Simulation summary

RuRhAl2 (Fm-3m) | DFT (PBE) | density of states within about 0.2 eV of the Fermi level: 0.300 states/eV per atom | mean Fermi velocity: 7.660 10⁵ m/s
CrNbO4 (Cmmm) | DFT-LDA | density of states within about 0.2 eV of the Fermi level: 0.223 states/eV per atom | spin polarisation near the Fermi level: 81.47 % | largest spin moment on one atom: 2.687 μB
CdGe2SnO5 (P3m1) | optB88-vdW | density of states within about 0.2 eV of the Fermi level: 0.107 states/eV per atom
TiNbAl6 (Cmmm), -1.5% axial strain along [100] at fixed cross-section | optB88-vdW | density of states within about 0.2 eV of the Fermi level: 0.320 states/eV per atom | energy relative to the unstrained cell: 3.155 meV/atom | uniaxial stress, positive in tension: -4.411 GPa
ordered FeS0.5Te0.5, two-dimensional crystal, +1.2% in-plane uniaxial strain perpendicular to the shortest lattice vector | DFT (PBEsol) | density of states within about 0.2 eV of the Fermi level: 0.716 states/eV per atom
TiTe2, two-dimensional crystal, +1.2% equibiaxial in-plane strain | r2SCAN meta-GGA | density of states within about 0.2 eV of the Fermi level: 0.380 states/eV per atom
LiAg2O6 (P321), on the lattice of LiAg2F6 | DFT (PBE) | density of states within about 0.2 eV of the Fermi level: 1.556 states/eV per atom
transjordanite (Ni2P) | DFT (PBE) | density of states within about 0.2 eV of the Fermi level: 0.611 states/eV per atom
In3Te2S (P-3m1) | DFT (PBEsol) | density of states within about 0.2 eV of the Fermi level: 0.460 states/eV per atom
RuVO4 (Cmmm), -1.5% biaxial strain in the (001) plane | BLYP | density of states within about 0.2 eV of the Fermi level: 0.622 states/eV per atom
Ag5In4Sn (Cm), +1% (010) biaxial strain | DFT (PBEsol) | density of states within about 0.2 eV of the Fermi level: 0.327 states/eV per atom | mean in-plane stress, positive in tension: 0.746 GPa
Ge2Pb3C3Sn2 (R3m) | optB88-vdW | density of states within about 0.2 eV of the Fermi level: 0.213 states/eV per atom
L10 PdPt | r2SCAN meta-GGA | density of states within about 0.2 eV of the Fermi level: 1.702 states/eV per atom | mean Fermi velocity: 3.497 10⁵ m/s
CoAgSn2 (Pmn21) | DFT (PBEsol) | density of states within about 0.2 eV of the Fermi level: 0.499 states/eV per atom
PdNiSi (F-43m) | DFT (PBEsol) | density of states within about 0.2 eV of the Fermi level: 0.576 states/eV per atom | mean Fermi velocity: 6.996 10⁵ m/s
TiSnNbS6 (P3m1), -1% [11-20] uniaxial strain | PBE+D3(BJ) | density of states within about 0.2 eV of the Fermi level: 0.291 states/eV per atom | energy relative to the unstrained cell: 0.945 meV/atom | uniaxial stress, positive in tension: -1.432 GPa
Mg2Ag3In3 (P-6m2), +2.4% (0001) biaxial strain | DFT (PBEsol) | density of states within about 0.2 eV of the Fermi level: 0.307 states/eV per atom
Ti2AlN (P63/mmc), +1% biaxial strain in the (10-10) plane | r2SCAN meta-GGA | density of states within about 0.2 eV of the Fermi level: 0.457 states/eV per atom
Zr2TaMoC4 (C2/m), +3% (100) biaxial strain | r2SCAN meta-GGA | density of states within about 0.2 eV of the Fermi level: 0.378 states/eV per atom | energy relative to the unstrained cell: 35.73 meV/atom | mean in-plane stress, positive in tension: 15.53 GPa
MoReTe4 (P-6m2) | PBE+D3(BJ) | density of states within about 0.2 eV of the Fermi level: 0.564 states/eV per atom | spin polarisation near the Fermi level: 24.33 % | largest spin moment on one atom: 0.491 μB
In2Fe2CSe (P4mm), +1.6% biaxial strain in the (001) plane | revTPSS | density of states within about 0.2 eV of the Fermi level: 0.512 states/eV per atom
TiZrMoSi6 (P2) | WC | density of states within about 0.2 eV of the Fermi level: 0.270 states/eV per atom
AgInNF (P3m1) | PBE+D3(BJ) | density of states within about 0.2 eV of the Fermi level: 0.474 states/eV per atom | mean Fermi velocity: 3.644 10⁵ m/s
SnGeCS (R3m) | PBE+D3(BJ) | density of states within about 0.2 eV of the Fermi level: 0.279 states/eV per atom | mean Fermi velocity: 6.909 10⁵ m/s
CoNiGeSi (P2_1), -2% (001) biaxial strain | rev-vdW-DF2 | density of states within about 0.2 eV of the Fermi level: 0.430 states/eV per atom
Si5C3 (Pm), P = 6 GPa | GFN1-xTB (tight binding) | density of states within about 0.2 eV of the Fermi level: 0.238 states/eV per atom
face-centered cubic Pt | DFT (PBE) | density of states within about 0.2 eV of the Fermi level: 1.901 states/eV per atom | mean Fermi velocity: 4.000 10⁵ m/s | shear modulus (Hill average): 51.43 GPa | Young's modulus (Hill average): 144.1 GPa | elastic constant C11: 284.7 GPa | elastic constant C12: 222.0 GPa; vs experiment: shear modulus 64 GPa (approximate, depends on sample preparation), Young's modulus 170 GPa (polycrystal, wire), C11 346.7 GPa (fcc, 298 K), C12 250.7 GPa (cubic, single crystal)
BaCd4La (F-43m), +1.5% [001] uniaxial strain | PBE+D3(BJ) | density of states within about 0.2 eV of the Fermi level: 0.683 states/eV per atom
GeSb2Se4 (R-3m), -0.75% biaxial strain in the (0001) plane | r2SCAN meta-GGA (remark: doubtful) | density of states within about 0.2 eV of the Fermi level: 0.348 states/eV per atom
HfMoN2 (P-3m1), +1.6% biaxial strain in the (11-20) plane, other dimensions held | DFT (PBE) | density of states within about 0.2 eV of the Fermi level: 0.292 states/eV per atom | mean Fermi velocity: 3.575 10⁵ m/s | energy relative to the unstrained cell: 12.46 meV/atom | mean in-plane stress, positive in tension: 11.15 GPa
ThAu (Cmcm), +1.5% (001) biaxial strain | DFT (PBEsol) | density of states within about 0.2 eV of the Fermi level: 1.060 states/eV per atom | mean Fermi velocity: 3.364 10⁵ m/s | energy relative to the unstrained cell: 3.853 meV/atom | mean in-plane stress, positive in tension: 1.601 GPa
Sr2TiCrO6 (P4/mmm) | TPSS | density of states within about 0.2 eV of the Fermi level: 0.325 states/eV per atom | spin polarisation near the Fermi level: 100 % | largest spin moment on one atom: 1.846 μB